{"formula": "ZnGa4ON4", "sg": "P3m1", "xc": "hybrid DFT (HSE06)", "calculated E_g [eV]": 2.01}
{"formula": "OsO2Br2", "sg": "I4/mmm", "xc": "r2SCAN+rVV10", "calculated E_g [eV]": 0.00}